According to HSE, an atomically thin sheet of epsilon-indium monoselenide (2-layer) has an ionisation energy of 6.05 eV.
According to PBE+D3, the (11-20) wurtzite gallium antimonide surface (film thickness 8.5 Å) has an ionisation energy of 4.68 eV. In the lab, GaSb (F-43m) shows an ionisation energy of 4.8 eV (photoemission threshold).
At the r²SCAN level, the (1 1 1) facet of cubic potassium hexachloropalladate(IV) (K$_{2}$PdCl$_{6}$) in No. 225 (film thickness 5.7 Å) shows an ionisation energy of 7.22 eV.
According to r²SCAN, the (0 0 1) rock salt silver chloride surface in No. 225 (film thickness 11.1 Å) has an ionisation energy of 5.80 eV. In the lab, AgCl (Fm-3m) shows an ionisation energy of 7.55 eV (UPS).
At the PW91 level, the (0 1 0) monoclinic Al$_{6}$As$_{2}$PSb$_{3}$ surface in No. 8 (film thickness 18.7 Å) shows an ionisation energy of 4.76 eV.
According to GGA-PBEsol, the (1 1 0) zinc blende cadmium sulfide surface in No. 216 (film thickness 10.3 Å) has an ionisation energy of 5.94 eV. As measured, CdS (phase not stated) has an ionisation energy of 6.7 eV (single crystal, (110) face, 1x1 surface).
At the WC level, the (110) surface of zinc-blende BeS in F-43m (20.7 Å film) shows an ionisation energy of 6.42 eV.
According to GGA-PBE, the (100) surface of LaLuS3 in P21/m (6.9 Å film) has an ionisation energy of 5.44 eV.
According to GGA-PBEsol, the (1 0 0) tetragonal AlB$_{2}$N$_{3}$ surface in No. 119 (film thickness 8.1 Å) has an ionisation energy of 5.40 eV.
At the PBE+D3(BJ) level, an atomically thin sheet of rhombohedral BiSbSe$_{3}$ in No. 160 (1 ML) (remark: doubtful) shows an ionisation energy of 5.61 eV.
According to GGA-PBEsol, the (1 0 0) tetragonal NaCuSe surface in No. 129 (film thickness 4.0 Å) has an ionisation energy of 2.72 eV.
According to r²SCAN, the (11-20) rhombohedral Al$_{4}$P$_{3}$Sb surface in No. 160 (film thickness 4.0 Å) has an ionisation energy of 5.93 eV.
At the HSE06@PBE level, the (0 1 0) facet of monoclinic HZO (HfZrO$_{4}$) in No. 11 (film thickness 7.2 Å) shows an ionisation energy of 7.17 eV.
At the HSE06@PBE level, the (0 1 0) orthorhombic GaAl$_{2}$As$_{3}$ surface in No. 44 (film thickness 12.2 Å) shows an ionisation energy of 5.55 eV.
According to r²SCAN, a sheet of SnGeSb4Te8 in Cm (1 layer) (remark: doubtful) has an ionisation energy of 5.06 eV.
At the r²SCAN level, the (1 0 0) orthorhombic SrBiO$_{2}$I surface in No. 63 (film thickness 11.7 Å) shows an ionisation energy of 6.24 eV.
According to HSE06@PBE, an atomically thin sheet of rhombohedral Zn$_{3}$CdCl$_{8}$ in No. 166 (1 ML) has an ionisation energy of 8.75 eV.
At the r²SCAN+rVV10 level, the (10-11) surface of hexagonal La2O3 in P-3m1 (8.9 Å film) shows an ionisation energy of 2.36 eV.
According to GGA-PBEsol, the (1 0 0) tetragonal InAl$_{2}$P$_{3}$ surface in No. 119 (film thickness 5.9 Å) has an ionisation energy of 5.45 eV.
According to GGA-PBE, the (11-20) surface of InGaPAs in R3m (4.1 Å film) has an ionisation energy of 5.33 eV.
At the HSE06@PBE level, the (1 1 0) tetragonal Mg$_{2}$SSe surface in No. 123 (film thickness 13.3 Å) shows an ionisation energy of 6.02 eV.
According to PBE+D3, an atomically thin sheet of monoclinic silver tetrachloroaluminate (AgAlCl$_{4}$) in No. 12 (1 ML) has an ionisation energy of 6.38 eV.
At the r²SCAN+rVV10 level, an atomically thin sheet of orthorhombic lead bromide (PbBr$_{2}$) in No. 62 (2-layer) shows an ionisation energy of 7.17 eV.
At the r²SCAN level, an atomically thin sheet of Sn$_{4}$Mg$_{3}$CdO$_{8}$ (remark: doubtful) shows an ionisation energy of 5.73 eV.
At the GGA-PBE level, the (11-20) rhombohedral Ga$_{4}$AlAs$_{5}$ surface in No. 160 (film thickness 4.1 Å) shows an ionisation energy of 5.30 eV.
According to LDA, the (10-10) CsNiCl3-type cesium cadmium bromide surface (film thickness 13.2 Å) has an ionisation energy of 5.95 eV.
At the PBEsol+D3(BJ) level, the (0 1 0) orthorhombic InGa$_{2}$P$_{2}$As surface in No. 44 (film thickness 4.0 Å) shows an ionisation energy of 4.97 eV.
According to PBEsol+D3(BJ), an atomically thin sheet of hexagonal Sb$_{2}$Ge$_{3}$O$_{9}$ in No. 176 (2-layer) has an ionisation energy of 5.65 eV.
At the LDA level, the (001) surface of Ba2MnO3 in C2/c (19.0 Å film) (remark: not the ground state) shows an ionisation energy of 1.94 eV.
According to GGA-PBE, the (1 0 0) tetragonal In$_{2}$AlAs$_{3}$ surface in No. 119 (film thickness 4.3 Å) has an ionisation energy of 5.18 eV.
According to r²SCAN, the (1 0 0) facet of orthorhombic dicesium trisulfide (Cs$_{2}$S$_{3}$) in No. 36 (film thickness 11.4 Å) has an ionisation energy of 4.29 eV.
According to revPBE, the (11-20) rhombohedral BaCaF$_{4}$ surface in No. 166 (film thickness 10.3 Å) has an ionisation energy of 5.82 eV.